{"compound": "Y4Au3Zn", "space_group": "P4/mmm", "system": "(110) facet, 5.0 Å slab", "method": "DFT (PBEsol)", "surface formation energy [J/m^2]": 1.15}
{"compound": "trigonal Li2ZrF6", "system": "(11-20) facet, 7.5 Å slab", "method": "DFT (PBEsol)", "surface formation energy [J/m^2]": 0.86}
{"compound": "Ba2TaO4", "space_group": "I4/mmm", "system": "(001) facet, 6.6 Å slab", "method": "r2SCAN meta-GGA", "surface formation energy [J/m^2]": 0.39}
{"compound": "rhombohedral Ni3Se2", "space_group": "R32", "system": "(10-10) surface, 10.3 Å film", "method": "DFT (PBEsol)", "surface formation energy [J/m^2]": 1.05}
{"compound": "BaCuAs", "space_group": "I4_1md", "system": "(100) facet, 6.6 Å slab", "method": "optPBE-vdW", "remark": "doubtful: it includes the strain energy of another functional's geometry", "surface formation energy [J/m^2]": 0.96}
{"compound": "Ru2Pt3", "space_group": "R-3m", "system": "(10-11) facet, 9.4 Å slab", "method": "r2SCAN meta-GGA", "surface formation energy [J/m^2]": 2.43}
{"compound": "BaTeSe2", "space_group": "C2/c", "system": "(001) facet, 7.2 Å slab", "method": "HSE06 hybrid DFT", "remark": "doubtful: it includes the strain energy of another functional's geometry", "surface formation energy [J/m^2]": 0.14}
{"compound": "Sr2CrN3", "space_group": "P-1", "system": "(001) facet, 6.0 Å slab", "method": "CHGNet 0.3.0 (machine-learned potential)", "surface formation energy [J/m^2]": 0.39}
{"compound": "In8Sn", "space_group": "I4/mmm", "system": "(001) facet, 7.5 Å slab", "method": "SevenNet-l3i5 (machine-learned potential)", "surface formation energy [J/m^2]": 0.25}
{"compound": "YAuSi", "space_group": "P6_3mc", "system": "(11-20) facet, 4.3 Å slab", "method": "PET-OMAD-S (machine-learned potential)", "surface formation energy [J/m^2]": 1.47}
{"compound": "PtGaAl4", "space_group": "I4_1/amd", "system": "(110) facet, 8.4 Å slab", "method": "HSE06 hybrid DFT", "remark": "doubtful: it includes the strain energy of another functional's geometry", "surface formation energy [J/m^2]": 1.34}
{"compound": "BaOsCoO6", "space_group": "P312", "system": "(11-20) surface, 7.6 Å film", "method": "r2SCAN meta-GGA", "surface formation energy [J/m^2]": 0.78}